Computed values

## unsupported (-111) nanosheet comprising 6 cationic layers of m-Hf0.5Zr0.5O2 (P21/c), Hf/Zr alternating planes, non-passivated, 1 Be_Hf and 1 V_O in each 44 Å² cell, dopants placed in the second cation layer
PBEsol on r²SCAN+rVV10 geometries results
remark: not checked against measurements; includes a move of the O vacancy to the surface
solution energy per Be from wurtzite-type (B4) BeO, precipitating monoclinic HfO2: 2.401 eV per Be
change in E_vac(dopant side) − E_vac(far side) due to doping: -0.24 eV

## slab model of the orthorhombic Pca21 ZrO2 (100) surface (free-standing, 6 cation layers), beryllium substituted for zirconium in the outermost cation layer, 1 Be and 1 oxygen vacancy per 51 Å² (1×2) cell, bare surfaces, polar axis along c
r²SCAN on r²SCAN+rVV10 geometries results
remark: not checked against measurements
solution energy per Be from wurtzite-type (B4) BeO, precipitating monoclinic ZrO2: 0.368 eV per Be
change in E_vac(dopant side) − E_vac(far side) due to doping: 0.08 eV